DFT results

Al(C2H5)3F on the Al-terminated (110) surface of D0₂₃ ZrAl3 by rev-vdW-DF2 → shortest bond from adsorbate C to surface Al 2.45 Å, shortest bond from adsorbate F to surface Al 1.82 Å, longest Al-C bond length within the adsorbate 2.05 Å, longest C-C bond length within the adsorbate 1.54 Å, Al-F bond length within the adsorbate 1.88 Å
CHCHCCHCH adsorbate on NiAl(100), Al-terminated by rev-vdW-DF2 → shortest bond from adsorbate C to surface Al 2.04 Å, longest C-H bond length within the adsorbate 1.11 Å, longest C-C bond length within the adsorbate 1.44 Å
CH2CCHC adsorbate on Al/Cu-terminated θ-phase CuAl2(101) by rev-vdW-DF2 → shortest bond from adsorbate C to surface Al 1.99 Å, shortest bond from adsorbate C to surface Cu 2.13 Å, longest C-C bond length within the adsorbate 1.44 Å, longest C-H bond length within the adsorbate 1.11 Å
CCCHC(C)O on η2-CuAl(001), Al/Cu termination, axes chosen so that b < c < a by rev-vdW-DF2 (remark: the surface itself rearranges) → shortest bond from adsorbate C to surface Al 1.95 Å, shortest bond from adsorbate C to surface Cu 1.93 Å, shortest bond from adsorbate O to surface Al 1.83 Å, longest C-C bond length within the adsorbate 1.48 Å, C-H bond length within the adsorbate 1.09 Å, C-O bond length within the adsorbate 1.33 Å
CH2CHCH adsorbed on Al/Rh-terminated RhAl(110) precovered with 11.9 Al per nm², 1.01 nm² cell by rev-vdW-DF2 → shortest bond from adsorbate C to surface Al 2.03 Å, longest C-H bond length within the adsorbate 1.11 Å, longest C-C bond length within the adsorbate 1.49 Å
CH3 adsorbed on Al-terminated RuAl(100) precovered with 14.9 Al per nm², 1.07 nm² cell by rev-vdW-DF2 (remark: the layer is metastable) → shortest bond from adsorbate C to surface Al 1.98 Å, C-H bond length within the adsorbate 1.10 Å